Computed values

With DFT-r2SCAN, we obtain for dilute B substituting for Ge in Y3Cu4Ge4 in Immm (remark: with a chemical potential of -0.69 eV for the replaced atom) a heat of solution from its element of 0.88 eV.
Calculations on Ga migration by the vacancy mechanism in ZnSe in F-43m (zinc-blende, on Zn's site, paired with a vacancy of Zn, charge -1) with DFT-r2SCAN yield a migration barrier (in all three dimensions) of 1.67 eV and a top of the highest hop in which the guest moves of 1.67 eV.
Calculations on the (11-20) MgZnSe2 surface in P3m1 (outermost layer MgZnSe2, subsurface MgZnSe2, from the bulk band edges) with r2SCAN+rVV10 yield an electron affinity of 3.9 eV.
With DFT-r2SCAN, we obtain for the (011) Ti4GeSi7 surface in I212121 (outermost layer TiSi2, subsurface TiGeSi and, on the other side, outermost layer TiSi2, subsurface TiSi2 and TiGeSi) a mean surface energy of 1.96 J/m² and a mean tensile surface stress averaged over directions of 1.8 N/m.